r2SCAN+rVV10 run on one Zn atom on suspended single-layer 1H-WSe2 with a vacancy cluster of one W plus three nearest-neighbour Se atoms, cut from the top face, initial adsorption site, atom arriving from below (remark: this method missed its lab check) finished: Δz from the sheet mid-plane (positive upward) = -1.16 Å
r2SCAN+rVV10 run on one Cd atom on free-standing monolayer 1T-PtSe2 with one Pt vacancy, at the transition state for passing through finished: Δz from the sheet mid-plane (positive upward) = -1.47 Å, atoms-in-molecules (AIM) charge on Cd = 0.68 e, Hirshfeld magnetic moment of Cd = 0.00 Bohr magnetons, total magnetization = 0.0 Bohr magnetons, nearest-neighbour Cd–Se distance = 2.60 Å, nearest-neighbour Cd–Pt distance = 2.63 Å
r2SCAN+rVV10 run on one Cd atom on suspended single-layer 1H-WSe2 with a vacancy cluster of one W plus three nearest-neighbour Se atoms, cut from the top face, activated state for permeation through the membrane finished: Δz from the sheet mid-plane (positive upward) = -0.38 Å, atoms-in-molecules (AIM) charge on Cd = 0.50 e, Hirshfeld magnetic moment of Cd = 0.00 Bohr magnetons, total magnetization = 0.0 Bohr magnetons, nearest-neighbour Cd–Se distance = 2.53 Å, nearest-neighbour Cd–W distance = 3.03 Å
r2SCAN+rVV10 run on one hydrogen atom on suspended monolayer 1H-WSe2 with a single top-side selenium vacancy, at the maximum of the minimum-energy path through the sheet (remark: the highest hop lies on one face, not in the crossing) finished: z − z_mid (height above the sheet's mid-plane) = -2.76 Å, partial charge on H (Bader) = 0.01 e, atomic magnetic moment of H, integrated over the PAW sphere = 0.00 Bohr magnetons, d_min(guest H–sheet Se) = 1.48 Å, largest sheet-atom displacement = 0.23 Å, sheet deformation energy = 0.54 eV
r2SCAN+rVV10 run on one Sc atom on free-standing monolayer GaSe with one Se vacancy in the upper face, at the transition state for passing through finished: Δz from the sheet mid-plane (positive upward) = -0.40 Å, atoms-in-molecules (AIM) charge on Sc = 1.59 e, Hirshfeld magnetic moment of Sc = 0.23 Bohr magnetons, total magnetization = 1 Bohr magnetons, nearest-neighbour Sc–Se distance = 2.64 Å, nearest-neighbour Sc–Ga distance = 2.65 Å
r2SCAN+rVV10 run on one He atom on free-standing single-layer 1H-MoSe2 bearing one top-face O-for-Se substitution, physisorbed on the top face, at its minimum finished: z − z_mid (height above the sheet's mid-plane) = 4.08 Å, in-plane offset d_∥ relative to the defect center = 0.06 Å, partial charge on He (Bader) = -0.01 e, d_min(guest He–sheet O) = 2.99 Å, d_min(guest He–sheet Se) = 3.90 Å, largest sheet-atom displacement = 0.00 Å
r2SCAN+rVV10 run on one Cs atom on suspended single-layer 1H-WSe2 with a vacancy cluster of one W plus three nearest-neighbour Se atoms, cut from the top face, activated state for permeation through the membrane (remark: the saddle is unconfirmed) finished: Δz from the sheet mid-plane (positive upward) = -0.80 Å, atoms-in-molecules (AIM) charge on Cs = 0.65 e, Hirshfeld magnetic moment of Cs = 0.01 Bohr magnetons, total magnetization = 1 Bohr magnetons, nearest-neighbour Cs–Se distance = 3.02 Å, nearest-neighbour Cs–W distance = 3.20 Å
r2SCAN+rVV10 run on 1T-HfSe2 monolayer, free-standing, with one top-side Se point vacancy and one Cs atom, activated state for permeation through the membrane finished: Δz from the sheet mid-plane (positive upward) = -1.00 Å, atoms-in-molecules (AIM) charge on Cs = 0.72 e, nearest-neighbour Cs–Se distance = 3.08 Å, nearest-neighbour Cs–Hf distance = 3.79 Å, deformation energy of the sheet = 4.87 eV